## Ta2CN (space group Cmc21), (110) surface, 12.4 Å film
PET-OMAD-S (machine-learned potential) results
surface energy per unit area: 2.9 J m⁻²